Calculations on monoclinic Sn₂GaAu₆ (C2/m) with r2SCAN meta-GGA yield a states at the Fermi level per eV per atom of its element (Au 5d) of 0.077, a states at the Fermi level per eV per atom of its element (Ga 4s) of 0.088, a states at the Fermi level per eV per atom of its element (Ga 4p) of 0.33, a states at the Fermi level per eV per atom of its element (Sn 5s) of 0.093 and a states at the Fermi level per eV per atom of its element (Sn 5p) of 0.41.